SrCa5Au6 (Cmmm) was studied in DFT-r2SCAN, where its imaginary part of the interband dielectric function at 3 eV equals 6.8 and its imaginary part of the interband dielectric function at 5 eV equals 5.6.
Within DFT-r2SCAN, Y2Zn2Al (Cmmm) is found to have an imaginary part of the interband dielectric function at 3 eV of 12 and an imaginary part of the interband dielectric function at 5 eV of 7.4.
MgPd5Ga (P4/mmm) was studied in DFT-r2SCAN, where its imaginary part of the interband dielectric function at 0.5 eV equals 47, its imaginary part of the interband dielectric function at 0.75 eV equals 32, its imaginary part of the interband dielectric function at 1 eV equals 23, its imaginary part of the interband dielectric function at 1.25 eV equals 22, its imaginary part of the interband dielectric function at 1.5 eV equals 22 and its imaginary part of the interband dielectric function at 2 eV equals 19.
Zr5Ge2 (C2/c) was studied in DFT-r2SCAN, where its imaginary part of the interband dielectric function at 0.5 eV equals 59, its imaginary part of the interband dielectric function at 0.75 eV equals 52, its imaginary part of the interband dielectric function at 1 eV equals 40, its imaginary part of the interband dielectric function at 1.25 eV equals 28, its imaginary part of the interband dielectric function at 1.5 eV equals 24 and its imaginary part of the interband dielectric function at 2 eV equals 19.
Mg2In3Sn (Fmmm) was studied in DFT-r2SCAN, where its imaginary part of the interband dielectric function at 0.5 eV equals 157, its imaginary part of the interband dielectric function at 0.75 eV equals 99, its imaginary part of the interband dielectric function at 1 eV equals 71, its imaginary part of the interband dielectric function at 1.25 eV equals 51, its imaginary part of the interband dielectric function at 1.5 eV equals 35 and its imaginary part of the interband dielectric function at 2 eV equals 15.
Sc5Sn3 (P63/mcm) was studied in DFT-r2SCAN, where its imaginary part of the interband dielectric function at 3 eV equals 8.3 and its imaginary part of the interband dielectric function at 5 eV equals 12.
Within DFT-r2SCAN, VW6Cr (Cmmm) is found to have an imaginary part of the interband dielectric function at 3 eV of 20 and an imaginary part of the interband dielectric function at 5 eV of 24.
Within DFT-r2SCAN, HfZrAuZn (Amm2) is found to have an imaginary part of the interband dielectric function at 3 eV of 10 and an imaginary part of the interband dielectric function at 5 eV of 6.8.
Within DFT-r2SCAN, ScNiRu (Imma) is found to have an imaginary part of the interband dielectric function at 3 eV of 15 and an imaginary part of the interband dielectric function at 5 eV of 8.4.
Ba2Pd6CuGe (C2/m) was studied in DFT-r2SCAN, where its imaginary part of the interband dielectric function at 0.5 eV equals 26, its imaginary part of the interband dielectric function at 0.75 eV equals 19, its imaginary part of the interband dielectric function at 1 eV equals 17, its imaginary part of the interband dielectric function at 1.25 eV equals 16, its imaginary part of the interband dielectric function at 1.5 eV equals 21 and its imaginary part of the interband dielectric function at 2 eV equals 19.
LaZn3Al (Cmme) was studied in DFT-r2SCAN, where its imaginary part of the interband dielectric function at 3 eV equals 13 and its imaginary part of the interband dielectric function at 5 eV equals 9.2.
BaAgSn3 (I4mm) was studied in DFT-r2SCAN, where its imaginary part of the interband dielectric function at 3 eV equals 16 and its imaginary part of the interband dielectric function at 5 eV equals 4.5.